transition-state theory on ωB97M-V//r2SCAN+rVV10 predicts that the reaction O-H* + Ru(dmbd)(CO)3 → O-Ru(CO)3(dmbd·H)* (Ru(dmbd)(CO)3 = tricarbonyl(2,3-dimethylbutadiene)ruthenium) on amorphous Al2O3 film surface with an areal OH density of 7.2/nm² (cell footprint 1.11 nm², gas pressure set to 10 Pa) (remark: r2SCAN+rVV10 missed its lab check on sticking probabilities; a lower path may exist; one patch of a glass that a learned potential made; the slab has a lower form; with estimated vibrations) has a log10 of the rate constant of the reaction from the adsorbed state in s⁻¹ (250 °C) of -1.5.